First-principles data

Task: estimate the r2SCAN+rVV10 result for C15H16N2O4 in P-1, no. 2.
Answer: volume 8.6 A^3/atom